DFT results

film of Fd3̄m ZnAl₂O₄ (110) on Pm3̄m SrTiO₃ (110) | r²SCAN+rVV10 | work per unit area to separate the interface into two free surfaces 2.88 J/m² | shortest interatomic distance across the interface 1.83 angstrom | interface dipole potential step ΔV 1.33 eV
Im-3m Na(111) on P63/mmc Hf2S(0001) | r²SCAN+rVV10 | work per unit area to separate the interface into two free surfaces 2.02 J/m² | shortest interatomic distance across the interface 2.66 angstrom | Φ(film) − Φ(substrate) -3.38 eV
film of Fm3̄m CsF (100) on Fm3̄m MgO (100) | r²SCAN+rVV10 | work per unit area to separate the interface into two free surfaces 0.462 J/m² | shortest interatomic distance across the interface 2.23 angstrom | interface dipole potential step ΔV -2.51 eV
Cmcm Ta3N5(001) on I41/a BaMoO4(101) | r²SCAN+rVV10 | work per unit area to separate the interface into two free surfaces 1.33 J/m² | shortest interatomic distance across the interface 2.13 angstrom | interface dipole potential step ΔV 2.96 eV
film of R3c LiNbO₃ (112̄0) on P3₁21 Te (101̄0) | r²SCAN+rVV10 | work per unit area to separate the interface into two free surfaces 0.300 J/m² | shortest interatomic distance across the interface 2.72 angstrom | interface dipole potential step ΔV 0.444 eV
film of P6₃/mmc Pt₂Si₃ (0001) on Fm3̄m Ir₂P (111) | r²SCAN+rVV10 | work per unit area to separate the interface into two free surfaces 3.94 J/m² | shortest interatomic distance across the interface 2.47 angstrom | Φ(film) − Φ(substrate) -0.653 eV
film of R3̄m KLaO₂ (0001) on P6₃/mmc MoSe₂ (0001) | r²SCAN+rVV10 | work per unit area to separate the interface into two free surfaces 0.249 J/m² | shortest interatomic distance across the interface 3.28 angstrom | interface dipole potential step ΔV -2.12 eV
film of P6₃/mmc C (0001) on I4/mmm BaO₂ (110) | r²SCAN+rVV10 (remark: this method failed a lab check: work of separation) | work per unit area to separate the interface into two free surfaces 0.428 J/m²